When H_i near the amorphous-SiO2/β-Ga2O3(-201) heterointerface (1.5 Å from interface 2 in a-SiO2, bonded to 1 O for q = +1 and to 1 Ga for q = -1) is calculated with TASK (remark: one site in one model; the same calculation in HSE06 missed its lab check), the (+1/-1) charge-state transition level above the valence-band edge of β-Ga2O3 is 2.90 eV.
We ran HISS on H_i near the amorphous-Al2O3/β-Ga2O3(-201) heterointerface (0.2 Å into the β-Ga2O3 from interface 1, bonded to 1 O at charge +1, bonded to 3 Al at charge -1) (remark: one site in one model; one charge is only metastable; includes a wider rearrangement of the stack; not converged with the cell's size; the same calculation in HSE06 missed its lab check) and found that its (+1/0) charge-state transition level above the valence-band edge of β-Ga2O3 is 6.62 eV.